Calculated properties

According to r²SCAN, KSn2 in P63/mmc has an electrical resistivity at 300 K of 41.8 uOhm cm.
According to r²SCAN, Zr₂ZnGa₅ in I4/mmm, #139 has an electrical resistivity at 300 K of 13.5 uOhm cm.
According to PBEsol, LuPdGa₂ in Cmcm, #63 has an electrical resistivity at 300 K of 21.0 uOhm cm.
At the r²SCAN level, Nb₃Os in Fm-3m, #225 shows an electrical resistivity at 300 K of 7.2 uOhm cm.
In experiments on Au0.5Pt0.5 (alloy), the resistivity is 43.5 μΩ cm (quenched single-phase solid solution, approximate maximum near 50% Au). At the PBEsol level, PtAu in R-3m shows an electrical resistivity at 300 K of 3.9 uOhm cm.
According to r²SCAN, Ba₂PtH₄ in I4/mmm, #139 has an electrical resistivity at 300 K of 33.5 uOhm cm.
According to r²SCAN, Th2AsS in P4/mmm has an electrical resistivity at 300 K of 17.5 uOhm cm.
At the r²SCAN level, Ti₄RhPd in Cmmm, #65 shows an electrical resistivity at 300 K of 20.1 uOhm cm.
At the r²SCAN level, Sc₂PbTe in P-6m2, #187 shows an electrical resistivity at 300 K of 38.2 uOhm cm.
According to r²SCAN, SrPdSi₃ in I4mm, #107 has an electrical resistivity at 300 K of 22.5 uOhm cm.
According to r²SCAN, Mg₆CdIn in P-6m2, #187 has an electrical resistivity at 300 K of 9.1 uOhm cm.
According to r²SCAN, Sr2RhH6 in Fm-3m has an electrical resistivity at 300 K of 14.8 uOhm cm.
According to PBEsol, RbWO₃ in Pm-3m, #221 has an electrical resistivity at 300 K of 7.0 uOhm cm.
According to r²SCAN, La₂CF in P-3m1, #164 has an electrical resistivity at 300 K of 170.3 uOhm cm.
According to PBEsol, CuBe₂AlB₂ in P-4m2, #115 has an electrical resistivity at 300 K of 7.8 uOhm cm.
At the r²SCAN level, cobalt ditelluride in R-3m, #166 shows an electrical resistivity at 300 K of 43.2 uOhm cm.
At the PBEsol level, Y₂Ni₂Sn in Immm, #71 shows an electrical resistivity at 300 K of 34.3 uOhm cm.
At the r²SCAN level, Ni₂Po₂Br in R-3m, #166 shows an electrical resistivity at 300 K of 26.9 uOhm cm.
According to r²SCAN, Li₂PtP in R-3m, #166 has an electrical resistivity at 300 K of 19.8 uOhm cm.
At the r²SCAN level, ThCo₂B₂C in I4/mmm, #139 shows an electrical resistivity at 300 K of 24.3 uOhm cm.
At the r²SCAN level, KGa3Ge in I4mm shows an electrical resistivity at 300 K of 41.4 uOhm cm.
According to r²SCAN, LiNi₄Sn₅ in P-6m2, #187 has an electrical resistivity at 300 K of 10.9 uOhm cm.
At the r²SCAN level, tungsten digermanide in I4/mmm, #139 shows an electrical resistivity at 300 K of 27.8 uOhm cm.
At the PBEsol level, LaIrIn₅ in P4/mmm, #123 shows an electrical resistivity at 300 K of 13.9 uOhm cm.